First-principles data

We ran r²SCAN+rVV10 on CaMgSn2Te4 in P4mm and found that its density is 5.49 g/cm^3, its ΔE vs. competing phases is 47 meV/atom and its energy of cohesion is 3.46 eV per atom. We ran r2SCAN on Sr₃BiN in Pm-3m, #221 and found that its density is 5.66 g/cm^3, its ΔE vs. competing phases is -167 meV/atom and its energy of cohesion is 3.56 eV per atom. When NbBO₄ in I4₁/a, #88 is calculated with r2SCAN, the density is 5.68 g/cm^3, the ΔE vs. competing phases is 196 meV/atom and the energy of cohesion is 6.60 eV per atom. Experiment gives NbBO4 (zircon type, I41/amd) a density of 5.27 g/cm³ (X-ray density). When CsAgSe in P4/nmm, #129 is calculated with r²SCAN+rVV10, the density is 5.94 g/cm^3, the ΔE vs. competing phases is 27 meV/atom and the energy of cohesion is 3.00 eV per atom. When La₂NiIr₃ in R-3m, #166 is calculated with r2SCAN, the density is 13.81 g/cm^3, the ΔE vs. competing phases is -6 meV/atom, the energy of cohesion is 6.33 eV per atom and the electronic DOS g(E_F) is 0.57 per eV per atom. We ran r²SCAN+rVV10 on ordered AgGaTe₁.₅Se₀.₅ in C2, #5 and found that its density is 5.92 g/cm^3, its ΔE vs. competing phases is 9 meV/atom and its energy of cohesion is 3.17 eV per atom. We ran r2SCAN on Ba₂TiTaO₆ in Fm-3m, #225 and found that its density is 7.48 g/cm^3, its ΔE vs. competing phases is -7 meV/atom, its energy of cohesion is 6.70 eV per atom and its electronic DOS g(E_F) is 0.25 per eV per atom. When pyrochlore Lu₂Sn₂O₇ is calculated with r2SCAN, the density is 8.50 g/cm^3, the ΔE vs. competing phases is -18 meV/atom and the energy of cohesion is 5.98 eV per atom.